First-principles data

Formula, Symmetry, Theory, Remark, ΔE_f [eV per atom]
CrRh2, "P63/mmc, #194", GAM, doubtful: it includes the strain energy of another functional's geometry, 0.03
NbRhPtPd, "I-4m2, #119", optB86b-vdW, -, -0.53
Mg3In2Ga, "Cmmm, #65", SevenNet-l3i5 (machine-learned potential), -, -0.10
Ba3Au4In2, "C2/m, #12", r2SCAN, -, -0.73